First-principles data

tetragonal strontium titanate, (100) facet, film thickness 11.1 Å / DFT (PBE) / γ_surf: 0.87 J m-2
PtInGa (No. 216), (110) facet, film thickness 11.1 Å / WC (remark: doubtful: it includes the strain energy of another functional's geometry) / γ_surf: 1.05 J m-2
half-Heusler MgCuBi, (110) facet, film thickness 11.2 Å / PET-MAD-S 1.6 (machine-learned potential) / γ_surf: 0.72 J m-2
Hg2ZnS2Se (P3m1), (11-20) surface, 8.3 Å film / DFT (PBE) / γ_surf: 0.12 J m-2
TiSnS4 (Imma), (110) surface, 7.6 Å film / DFT (r2SCAN) (remark: doubtful: it includes the strain energy of another functional's geometry) / γ_surf: 0.37 J m-2
FeCo5 (No. 187), (11-20) facet, film thickness 3.7 Å / DFT (PBEsol) / γ_surf: 2.87 J m-2
delta′-NbN (P63/mmc), (10-10) surface, 7.8 Å film / DFT (PBEsol) (remark: doubtful: it includes the strain energy of another functional's geometry) / γ_surf: 2.57 J m-2
Au2Cu5 (No. 12), (100) facet, film thickness 8.7 Å / DFT (PBE) (remark: doubtful: it includes the strain energy of another functional's geometry) / γ_surf: 1.44 J m-2
Sc4AlGaN6 (No. 12), (010) facet, film thickness 9.2 Å / DFT (r2SCAN) / γ_surf: 2.74 J m-2
HfMnGe (P-62m), (10-10) surface, 11.3 Å film / SevenNet-0 (machine-learned potential) / γ_surf: 1.92 J m-2
calcium carbide (CaC2) (No. 63), (001) facet, film thickness 11.9 Å / DFT (LDA) / γ_surf: 1.77 J m-2
TaNb2C3 (No. 164), (10-10) facet, film thickness 10.9 Å / DFT (PBE) (remark: doubtful: it includes the strain energy of another functional's geometry) / γ_surf: 3.20 J m-2
heazlewoodite (nickel subsulfide), (10-11) facet, film thickness 4.1 Å / DFT (r2SCAN) (remark: doubtful: it includes the strain energy of another functional's geometry) / γ_surf: 0.89 J m-2
CoAgSn2 (No. 31), (100) facet, film thickness 5.8 Å / DFT (r2SCAN) (remark: doubtful: it includes the strain energy of another functional's geometry) / γ_surf: 0.86 J m-2
Cd2Zn3S4Se (R3m), (11-20) surface, 5.9 Å film / DFT (LDA) (remark: doubtful: it includes the strain energy of another functional's geometry) / γ_surf: 0.56 J m-2
rock-salt zirconium nitride (No. 225), (110) facet, film thickness 9.7 Å / DFT (PBE) / γ_surf: 2.50 J m-2
Al2Ga3P5 (No. 119), (100) facet, film thickness 3.9 Å / DFT (PBE) / γ_surf: 0.63 J m-2
HgMg4Te5 (No. 82), (100) facet, film thickness 10.2 Å / DFT (r2SCAN) / γ_surf: 0.52 J m-2
IrNiGaBi (No. 31), (100) facet, film thickness 3.9 Å / DFT (LDA) (remark: doubtful: it includes the strain energy of another functional's geometry) / γ_surf: 1.15 J m-2
CdHgTe2 (R3m), (11-20) surface, 4.6 Å film / DFT (PBEsol) / γ_surf: 0.19 J m-2
Mg3ZnO4 (P4/mmm), (110) surface, 8.5 Å film / DFT (r2SCAN) (remark: doubtful: it includes the strain energy of another functional's geometry) / γ_surf: 1.02 J m-2
matlockite (PbFCl) (No. 129), (100) facet, film thickness 8.1 Å / PBE+SOC / γ_surf: 0.16 J m-2
AgP2 (P21/c), (001) surface, 3.6 Å film / DFT (PBE) (remark: doubtful: it includes the strain energy of another functional's geometry) / γ_surf: 0.66 J m-2
CdZnO2 (No. 160), (11-20) facet, film thickness 6.9 Å / DFT (r2SCAN) / γ_surf: 0.83 J m-2
FeNiB2 (No. 26), (010) facet, film thickness 11.7 Å / DFT (LDA) (remark: doubtful) / γ_surf: 3.45 J m-2
Hf2CN (No. 59), (010) facet, film thickness 6.9 Å / MACE-MPA-0 (machine-learned potential) / γ_surf: 1.80 J m-2
PbSbAsO6 (No. 149), (11-20) facet, film thickness 7.8 Å / vdW-DF (remark: doubtful: it includes the strain energy of another functional's geometry) / γ_surf: 0.86 J m-2
BaCo2As2 (No. 139), (101) facet, film thickness 11.1 Å / DFT (r2SCAN) (remark: doubtful: it includes the strain energy of another functional's geometry) / γ_surf: 0.89 J m-2
ZrTiC2 (No. 166), (11-20) facet, film thickness 6.4 Å / PET-OMAD-S (machine-learned potential) / γ_surf: 3.37 J m-2
MnFePdNi (No. 99), (110) facet, film thickness 7.6 Å / DFT (r2SCAN) (remark: doubtful: it includes the strain energy of another functional's geometry) / γ_surf: 1.76 J m-2
WCu5 (No. 182), (10-10) facet, film thickness 11.7 Å / DFT (PBE) / γ_surf: 2.02 J m-2
PtNiAlAs (No. 31), (100) facet, film thickness 5.6 Å / DFT (PBE) / γ_surf: 1.22 J m-2